DFT results

According to r2SCAN+U, the (10-12) surface of Mg2VO3 (P-3m1) has a ΔE_ads(H₂O) at a metal/metalloid cation site of -0.70 eV, a ΔE_ads(CO) at a metal/metalloid cation site of -1.23 eV and a cation-site adsorption energy of CO relative to that of H₂O of -0.53 eV.

At the DFT-r2SCAN level, Ba₂Y₂O₅ (C2/m) shows a theoretical density of 5.66 g cm⁻³, a decomposition energy ΔE_d (compound minus competing phases) of 56 meV per atom and an atomization energy per atom of 6.29 eV per atom.

At the DFT-r2SCAN level, Hf₃NbFe₈ (P3m1) shows a calculated E_g of 0.00 eV.

According to r2SCAN+U, huntite-type lanthanum iron borate has a modulus of elasticity in shear of 54 GPa and a modulus of elasticity in tension of 147 GPa.

According to the study of a defect (r2SCAN, against HSE06's band edges), Ge on S's site in Cu2InAlSeS3 (P1) has an energy of formation of the defect with the Fermi energy at the gap centre, in the growth limit that favours it of 2.19 eV and a defect formation energy at mid-gap on the lowest-energy site under the most favorable growth conditions of 2.18 eV.

According to DFT-r2SCAN, the (201) surface of Cu8Al7NbO16 (R-3m) (remark: perhaps lowered by a distortion) has a surface formation energy of 0.91 J m⁻².

According to r2SCAN+rVV10, LiSn₃ (I4/mmm) has a magnetization M of 0.00 μ_B/atom.

At the DFT-r2SCAN level, a dilute Ga dopant in Hf₄BN₃ (Pm3̄m) shows a dissolution energy of gallium of 2.71 eV, a dissolution energy of gallium at saturation of 3.81 eV and a change in crystal volume on incorporating a single gallium impurity of 15.0 Å3.

According to DFT-r2SCAN, DyS2 (P4/nmm) has a ΔH_f of -1.94 eV per atom.

At the r2SCAN+rVV10 level, Ho3AsS2 (Immm) shows an elongation ratio of the Wulff shape of 1.01, a flatness of the equilibrium crystal shape of 1.006, a weighted surface energy of the Wulff shape of 0.92 J m⁻², an energy of formation for a particle 5 nanometres in size of -1.994 eV per atom and a Wulff shape sphericity Ψ of 0.81.

At the DFT-r2SCAN level, a (310) slab of Y₈Pd₇AgBi₈ (F4̄3m) shows a surface formation energy of 1.08 J m⁻².

According to r2SCAN+rVV10, germanium monosulfide (R3m) has a magnetization M of 0.00 μ_B/atom.